First-principles data

Crystal  Symmetry  Case  Functional  Result
SnCdAsSb  Cm  -  BLYP  density of states N(E) averaged over approximately E_F ± 0.4 eV 0.110 states/eV per atom
scandium potassium telluride (ScKTe₂)  P3̄m1  on the lattice of ScAgTe2  HSE06  calculated E_g 1.29 eV